Computed values

When monoclinic Sc₆Cu₂O (No. 14) is calculated with r2SCAN meta-GGA, the states at the Fermi level is 0.13 per eV per atom. We ran r2SCAN meta-GGA on Sr2Ru2BP2 (C2/m) and found that its plasma frequency is 3.42 eV, its rms Fermi velocity is 5.15 ×10⁵ m/s, its resistivity times mean free path is 23.1 ×10⁻¹⁶ Ω m², its lowest plasma frequency is 1.47 eV, its highest plasma frequency is 5.15 eV and its resistivity times mean free path along best axis is 10.3 ×10⁻¹⁶ Ω m². We ran r2SCAN meta-GGA on Hf2GaN (R-3m) and found that its volume is 15.4 Å³/atom. We ran r2SCAN meta-GGA on Zr5ZnGe3 (P63/mcm) and found that its resistivity times mean free path along worst axis is 32.8 ×10⁻¹⁶ Ω m². When tetragonal WNi₁₅Al₄ (No. 123) is calculated with r2SCAN meta-GGA, the electrons per atom (filled shells, W 5d) is 5.0, the band centre from the Fermi level (filled shells, W 5d) is -4.19 eV, the electrons per atom (filled shells, Ni 3d) is 8.9, the band centre from the Fermi level (filled shells, Ni 3d) is -2.18 eV, the electrons per atom (filled shells, Al 3p) is 2.4 and the band centre from the Fermi level (filled shells, Al 3p) is -4.36 eV. When triclinic C₈H₁₃CdCl₂N₅O₄ (No. 2) is calculated with r²SCAN+rVV10, the volume is 10.0 Å³/atom. We ran r2SCAN meta-GGA on NbAuZnAl (Pmmm) and found that its electrons per atom (filled shells, Al 3p) is 2.4 and its band centre from the Fermi level (filled shells, Al 3p) is -3.62 eV. When orthorhombic Ti₄AgBi (No. 65) is calculated with r2SCAN meta-GGA, the states at the Fermi level is 0.54 per eV per atom.